Simulation summary

DD-PBE0 on HSE06 geometries gives Nb on Hf's site next to a vacancy of O in monoclinic HfO2 [P21/c] (charge 0, spin 1/2, on the O site with 4 Hf at a mean 2.20 Å, about C1 symmetry, nucleus: Hf with 6 O at 2.06 to 2.19 Å, 3.35 Å from the atom with the most spin) (remark: hardly checked against measurements for such a metal; the isotropic part lacks core polarization) a Hf-177 isotropic HFCC of -21.1 MHz and an axial part (A∥ − A_iso)/2 of the ¹⁷⁷Hf hyperfine tensor of -1.47 MHz.